DFT results

* Li$_{4}$CdP$_{2}$ (space group R$\bar{3}$m): PET-MAD-S 1.6 (machine-learned potential) lowest optical phonon at the zone centre (negative if imaginary) 70.46 cm⁻¹
* yttrium hafnate (space group C2/m): DFT (PBEsol) lattice constant a 6.858 Å, lattice constant b 9.419 Å, lattice constant c 5.516 Å
* alpha-quartz SiO2 (space group P3121), neutral O vacancy, 27-atom cell: DFT (PBEsol) mean outward shift of the defect site's first shell of neighbours -0.318 Å, largest shift of a host atom 0.667 Å
* TaNbP$_{2}$ (space group Imm2), (100) surface, 9.9 Å slab: DFT (PBE) (remark: doubtful: it includes the strain energy of another functional's geometry) surface energy 2.75 J/m²
* LaIrSi3 (space group I4mm), (100) surface, 8.5 Å film: PET-OMat-S (machine-learned potential) surface energy 1.20 J/m²
* NbVC (space group P3m1): DFT-LDA energy of formation -0.49 eV per atom
* Sb$_{3}$GaSe$_{4}$Te$_{2}$, 2D sheet: HSE06 hybrid DFT theoretical band gap 0.52 eV
* MoGeSi (space group I4mm): PET-MAD-S 1.6 (machine-learned potential) energy of formation -0.26 eV per atom